Si3N4, struck Si lattice atom, β-Si3N4 structure, PKA coordinated by 4 N, 182-atom supercell, 0 K, recoil toward a bonded neighbor ~3° off that bond axis, 3° from the direction to a bonded atom, 90° from the c axis, impact parameter 0.1 Å with the N atom 1.7 Å ahead
functional: r²SCAN molecular dynamics
greatest kinetic energy of any other atom (after a recoil of 11.9 eV): 5.8 eV
greatest kinetic energy of any other atom (after a recoil of 14.3 eV): 7.3 eV
greatest kinetic energy of any other atom (after a recoil of 17.2 eV): 9.1 eV
greatest kinetic energy of any other atom (after a recoil of 20.6 eV): 11.4 eV
greatest kinetic energy of any other atom (after a recoil of 22.6 eV): 12.8 eV
greatest kinetic energy of any other atom (after a recoil of 24.8 eV): 14.2 eV

Si in Fd-3m, struck Si lattice atom, T = 0 K, 144 atoms, CN = 4 (Si), initial velocity along [0.03 -1 0.37], 43° off the PKA→bonded neighbor vector, impact parameter b = 1.2 Å to Si 4.3 Å ahead
functional: r²SCAN molecular dynamics
greatest kinetic energy of any other atom (after a recoil of 17.2 eV): 4.1 eV